First-principles data

formula	case	functional	remark	E_rel (q = 0, from the q = -1 geometry) [eV]	S_HR in charge state 0, from the geometry of charge state -1	energy of the effective phonon mode at charge 0, 1D configuration coordinate for the 0/-1 transition [meV]	energy of the effective phonon mode at charge -1, 1D configuration coordinate for the 0/-1 transition [meV]
monoclinic HfO2	Te-for-O substitution, on O bonded to 3 Hf at 2.08 Å on average, magnetization 0 μB per cell at charge 0 and 1 μB per cell at charge -1	DD-r2SCAN	such values missed their lab check	1.04	30	28	26